DFT results

crystal & space group & case & theory & remark & result \\
\hline
ScHfIrCo & F-43m & - & r²SCAN & - & formation energy -0.81 eV/atom \\
hexagonal BaMg3 & P63/mmc & (0001) face, film thickness 8.1 Å & SevenNet-0 (machine-learned potential) & - & E_surf 0.36 J/m2 \\
HfTiAg2 & P4mm & - & PET-OMAD-S (machine-learned potential) & - & formation energy -0.11 eV/atom \\
tetragonal HfZnGa2 & P4/mmm & - & PET-OMat-S (machine-learned potential) & - & bulk modulus B_0 99 GPa \\
tetragonal TiRh4Zn2Ga & P4/mmm & - & r²SCAN & - & length of lattice vector a 4.241 Å; lattice constant c 6.054 Å; volumetric mass density 10.07 g/cm3; mean nearest-neighbor separation 2.599 Å; average distance d_avg from Zn to the 8 nearest atoms 2.605 Å \\
Hf3ZrS8 & C2/m & - & r²SCAN+rVV10 & - & calculated max. energy gap near E_F 1.255 eV; calculated E_LUMO − E_HOMO 1.255 eV \\
orthorhombic TiMoSiGe & Pmm2 & Bi_Ge, 1 out of 8 & LDA & - & density of states N(E) averaged over approximately E_F ± 0.4 eV 0.697 states/eV per atom \\
Mg2Zn5O7 & R-3m & Al substituting for Zn (site 2 of 3), 20% Al & r²SCAN & doubtful & total magnetic moment per cell 0.100 μ_B; largest on-site spin moment 0.031 μ_B \\
orthorhombic ZrAgAl & Cmcm & (010) face, film thickness 8.0 Å & LDA & - & work function Φ 4.45 eV \\
Al2Te2ClI & Cm & neutral Te vacancy (site 2 of 2), 36-atom cell, from the pure elements & r²SCAN+D3(BJ) & - & formation energy E_f 2.84 eV \\
tetragonal Mg2TiGa & P4/mmm & Xe_i⁰, periodic cell with 32 atoms & r²SCAN & - & density of states N(E) averaged over approximately E_F ± 0.4 eV 0.552 states/eV per atom \\
cubic Ti2CrCo & Fm-3m & - & GGA-PBEsol & - & density of states N(E) averaged over approximately E_F ± 0.4 eV 1.068 states/eV per atom; DOS spin polarization near E_F -26.59 %; largest on-site spin moment 0.565 μ_B \\
CsCl-type RuSi & Pm-3m & Cr_Ru, 1 out of 16 & r²SCAN & - & ΔE_sub 1.27 eV \\
trigonal Pb6Se5Te & P-3m1 & - & r²SCAN & - & length of lattice vector a 4.414 Å; lattice constant c 21.60 Å \\
rhombohedral InGaZnO4 & R3m & (11-20) face, film thickness 6.6 Å & GGA-PBEsol & - & IP 6.38 eV \\
hexagonal ScPdGa & P-62m & (10-10) face, film thickness 6.3 Å & r²SCAN & - & mean nearest-neighbor separation 2.634 Å; vertical distance between the film's topmost and bottommost nuclei 4.623 Å; shortest interatomic contact 2.577 Å \\